Computed values

VTlO3(010) slab in Pbcm, thickness t = 16.4 Å by PBEsol → surface energy 0.23 J/m²
Al4Cu(001) slab in Immm, thickness t = 14.0 Å by r2SCAN (remark: doubtful: it includes the strain energy of another functional's geometry) → surface energy 0.98 J/m²
AlAs(110) slab, thickness t = 4.0 Å by MS2 → surface energy 0.73 J/m²
ordered In0.5Al0.5N(11-20) slab in P3m1, thickness t = 10.0 Å by PET-MAD-S 1.6 (machine-learned potential) → surface energy 1.51 J/m²
ordered W0.75Mo0.25Si2(010) slab in Cmmm, thickness t = 7.8 Å by r2SCAN → surface energy 2.57 J/m²
CrB-type SrSi(100) slab in Cmcm, thickness t = 9.6 Å by PBE+D3 (remark: doubtful: it includes the strain energy of another functional's geometry) → surface energy 1.03 J/m²
WHfO4(010) slab in Cmmm, thickness t = 10.4 Å by r2SCAN → surface energy 1.06 J/m²
A-La2O3(0001) slab, thickness t = 6.2 Å by r²SCAN+D3(BJ)-ATM → surface energy 0.93 J/m²
Al3Ni(11-20) slab in R-3m, thickness t = 7.2 Å by PBEsol → surface energy 1.55 J/m²
Hf2MgO5(001) slab in Cmcm, thickness t = 10.4 Å by PBEsol → surface energy 1.83 J/m²
SnPb2Se3(11-20) slab in P-3m1, thickness t = 4.3 Å by PBEsol → surface energy 0.26 J/m²
LaSbTe(100) slab in P4/nmm, thickness t = 11.1 Å by PW91 (remark: doubtful: it includes the strain energy of another functional's geometry) → surface energy 0.78 J/m²
CrTiC2(11-20) slab in R-3m, thickness t = 4.4 Å by RPBE (remark: doubtful: it includes the strain energy of another functional's geometry) → surface energy 2.69 J/m²
ordered InAs0.6Sb0.4(100) slab in I-4m2, thickness t = 8.9 Å by MACE-MPA-0+D3(BJ) (machine-learned potential) → surface energy 0.60 J/m²
lithium-intercalated graphite (LiC6), (10-10)-oriented surface, thickness t = 3.7 Å by PBEsol → surface energy 3.85 J/m²
fluorite-type CoSi2(110) slab, thickness t = 11.3 Å by PBE (remark: doubtful: it includes the strain energy of another functional's geometry) → surface energy 1.67 J/m²
RuCoGeSi in P21, (100) surface, 9.2 Å film by r2SCAN (remark: doubtful: it includes the strain energy of another functional's geometry) → surface energy 2.20 J/m²
AgBaAs(11-20) slab in P6_3/mmc, thickness t = 9.1 Å by WC → surface energy 0.91 J/m²
HfZrO4 in P21/m, (010) surface, 7.1 Å film by PBEsol → surface energy 1.14 J/m²
Hg2CdS3(11-20) slab in P3m1, thickness t = 4.2 Å by LDA (remark: doubtful: it includes the strain energy of another functional's geometry) → surface energy 0.35 J/m²
Cu5Pt(010) slab in C2/m, thickness t = 11.8 Å by PBE → surface energy 1.44 J/m²
IrAl(11-20) slab in R-3m, thickness t = 8.4 Å by PET-MAD-S 1.6 (machine-learned potential) → surface energy 2.32 J/m²
Mo3Nb2(100) slab in C2/m, thickness t = 13.0 Å by r2SCAN → surface energy 3.10 J/m²
Mn3Sn in P63/mmc, (0001) surface, 6.4 Å film by PBE (remark: doubtful: it includes the strain energy of another functional's geometry) → surface energy 1.58 J/m²
Nb2CN(10-10) slab in R-3m, thickness t = 5.4 Å by PBE (remark: doubtful: it includes the strain energy of another functional's geometry) → surface energy 2.63 J/m²
rock-salt NbC(001) slab in Fm-3m, thickness t = 8.9 Å by PBEsol → surface energy 1.69 J/m²; vs expt.: NbC (Fm-3m): mean surface energy 2.35 J/m²
Ta2O5 in Pmmn, (010) surface, 13.1 Å film by r2SCAN (remark: doubtful: it includes the strain energy of another functional's geometry) → surface energy 0.85 J/m²
CuLaSbO(101) slab in P4/nmm, thickness t = 7.6 Å by r2SCAN (remark: doubtful: it includes the strain energy of another functional's geometry) → surface energy 0.74 J/m²
Sc2YN3(001) slab in Immm, thickness t = 9.8 Å by PET-OMat-S (machine-learned potential) → surface energy 2.69 J/m²
ScGa in Pm-3m, (110) surface, 9.5 Å film by PBE → surface energy 1.14 J/m²
Al2BaP2(11-20) slab in P6_3/mmc, thickness t = 4.0 Å by BLYP → surface energy 0.35 J/m²
Al2AgCo(110) slab in P4/mmm, thickness t = 6.0 Å by LDA (remark: doubtful: it includes the strain energy of another functional's geometry) → surface energy 1.91 J/m²